First-principles data

## hexagonal TiSiC$_2$ [P6$_3$mc]
DFT (LDA) results
electron effective mass: 0.67 m₀

## Ge3Si11 [R3m], +1% uniaxial strain along [0001], other dimensions held
GFN1-xTB (tight binding) results
electron effective mass: 0.37 m₀

## hexagonal AlInN$_2$ [P$\bar{6}$m2]
DFT (PBE) results
electron effective mass: 0.13 m₀

## monoclinic PtSnS$_4$ [P2/m]
DFT (r2SCAN) results
electron effective mass: 0.48 m₀

## monoclinic NbTa$_3$N$_4$ [C2], +3.38% shear strain between [010] and [100]
mBJ results
remark: doubtful
electron effective mass: 0.51 m₀

## monoclinic Ga$_3$AlO$_6$ [Cm], +2% biaxial strain in the (010) plane, other dimensions held
TPSS results
electron effective mass: 0.26 m₀

## AlB3N4 [Imm2], at 1 GPa
revPBE+D3(BJ) results
electron effective mass: 0.60 m₀

## trigonal InLiSe$_2$ [P3m1]
DFT (r2SCAN) results
electron effective mass: 0.14 m₀

## TiHf$_3$Se$_8$, ultrathin sheet, -0.5% uniaxial strain in its plane, at right angles to a shortest lattice vector
GLLB-SC results
electron effective mass: 0.44 m₀

## tetragonal SnZrSr$_2$O$_6$ [I4/m], +1.5% biaxial strain in the (001) plane
DFT (PBEsol) results
electron effective mass: 0.51 m₀

## hexagonal ZrSiC$_2$ [P6$_3$mc], +1.5% biaxial strain in the (0001) plane
DFT (LDA) results
electron effective mass: 0.51 m₀

## Y2TaNbO8 [C2], -1% biaxial strain in the (001) plane
DFT (PBE) results
remark: doubtful
electron effective mass: 2.12 m₀